amorphous InGaZnO4 of low density (4.75 g/cm³), In atom (bonded to 6 O; 2.76 Å from the defect) at interstitial H (charge -1; as a hydroxyl; nearest metals Ga at 2.4 Å, In at 2.5 Å, In at 2.6 Å, In at 2.8 Å and Ga at 3.0 Å) | r²SCAN (remark: such values missed their lab check, which had only other elements; a learned potential made the glass; it may ionize in a larger cell; metals trap two of the electrons, and in HSE06 such forms are almost never as stable as charge +1) | ¹¹⁵In quadrupolar coupling constant C_Q: 224 MHz | electric field gradient asymmetry parameter: 0.32